Calculated properties

| Crystal | Space group | Method | ΔEf [eV/atom] |
|---|---|---|---|
| tetragonal ordered Rb0.5Li0.5Cl | P4/nmm, No. 129 | r²SCAN+D3(BJ) | -2.21 |